Computed values

PBE run on Zn2Mg3O5 (C2/m) finished: formation energy = -2.13 eV/atom
PBEsol run on AuSrSi3 (I4mm), Si_{Au}⁰, pure-element reservoirs, 25-atom supercell (remark: doubtful: it includes the strain energy of another functional's geometry) finished: formation energy = 1.49 eV
LDA run on AgCl, (001) film, about 11 Å thick finished: ionization energy = 5.72 eV
PBE run on LuNi2B2C (I4/mmm) finished: density of states within about 0.4 eV of the Fermi level = 0.381 states/eV per atom
PBE run on NiCo2Si6 (P-3m1), V_{Ni}⁰, 36-atom supercell finished: density of states within about 0.4 eV of the Fermi level = 0.280 states/eV per atom
LDA run on Ti2InN (P63/mmc) finished: density of states within about 0.4 eV of the Fermi level = 0.502 states/eV per atom
PBE+D3(BJ) run on Sn2Ti2S5Te3 (Pm) finished: lattice constant a = 6.491 Å, lattice constant b = 3.622 Å, lattice constant c = 12.12 Å, β of the conventional cell = 90.22 °
PBEsol run on Ag5Mg3 (C222) finished: formation energy = -0.20 eV/atom
vdW-DF run on Bi2MnTe4 (R-3m), Cu_{Mn}, substitution level 1/4 (remark: doubtful: it includes the strain energy of another functional's geometry) finished: substitution energy = 1.07 eV
PBEsol run on TaErO4(100) (I-4m2), 8.0 Å thick layer finished: ionization energy = 6.02 eV
LDA run on TiN(001), 6.3 Å thick layer finished: density of states within about 0.2 eV of the Fermi level = 0.386 states/eV per atom
PET-OMAD-S (machine-learned potential) run on AlTi2Si3 (Amm2) finished: volume = 14.3 Å³/atom
PBE run on Pd2CoMn(110) (Pmmm), 6.7 Å thick layer finished: density of states within about 0.2 eV of the Fermi level = 1.001 states/eV per atom, spin polarisation near the Fermi level = -74.50 %, largest spin moment on one atom = 3.986 μB
LAK run on Li2TaNbO6 (R3), Hg substituting for Li (site 1 of 2), 1 in 8 (remark: doubtful: it includes the strain energy of another functional's geometry) finished: substitution energy = 6.64 eV
RPBE run on PdPtSi2 (Pmn2_1), Ga_{Si} (site 2 of 2), Ga doping level: 6.25% finished: density of states within about 0.4 eV of the Fermi level = 0.248 states/eV per atom
vdW-DF2 run on PtSn2VS8 (P2), 2D sheet, 2-layer slab finished: spin polarisation near the Fermi level = 99.76 %, largest spin moment on one atom = 1.049 μB